Calculated properties

With r²SCAN, we obtain for ZrTa2 [P63/mmc] a L* value of 81, an a* coordinate in CIELAB color space of 1, a b* (CIELAB color) of -2 and a chroma in the CIE L*a*b* colour space of 2.

With r²SCAN, we obtain for Ba2Pd3Ag [R-3m] a L* value of 73, an a* coordinate in CIELAB color space of 3, a b* (CIELAB color) of -4 and a chroma in the CIE L*a*b* colour space of 5.

Calculations on TaFeIrZn [F-43m] with r²SCAN yield a L* value of 74, an a* coordinate in CIELAB color space of -1, a b* (CIELAB color) of 1 and a chroma in the CIE L*a*b* colour space of 1.

Calculations on LaRh3Cu2 [P6/mmm] with r²SCAN yield a L* value of 84, an a* coordinate in CIELAB color space of 0.00, a b* (CIELAB color) of 6 and a chroma in the CIE L*a*b* colour space of 6.